* RuIr (P4/mmm, tetragonal): PET-OMAD-S (machine-learned potential) single-crystal elastic constant C44 286.2 GPa, VRH Poisson's ratio 0.203, longitudinal wave speed c_L in a polycrystal 6.205 km/s, polycrystalline transverse sound velocity 3.787 km/s, θ_D from the mean sound velocity 520.5 K